Computed values

1. Zn2SeTe in P-4m2, No. 115: GGA-PBEsol (remark: without LO-TO splitting) highest zone-center phonon frequency 195 cm-1
2. Pt2CuAl in P4/mmm: MACE-MPA-0 (machine-learned potential) (remark: without LO-TO splitting) highest zone-center phonon frequency 249 cm-1
3. Mo2Ti in I4/mmm, No. 139, lattice fixed to that of WMo2: PET-MAD-S 1.6 (machine-learned potential) (remark: without LO-TO splitting) highest zone-center phonon frequency 265 cm-1
4. AlIn2P3 in P-3m1, No. 164: GGA-PBEsol (remark: without LO-TO splitting) highest zone-center phonon frequency 274 cm-1